First-principles data

Formula  System  Theory  Remark  Vertical emission energy if radiative (hole capture at charge -3) [eV]  Vertical photoionization energy (hole release from charge -2) [eV]
monoclinic HfO2  Li at the Hf position (Li_{Hf}), total magnetic moment 1 μB for q = -2 and 0 μB for q = -3  HISS  one charge is never the lowest (negative U); the host also self-traps holes; such values missed their lab check  0.46  3.66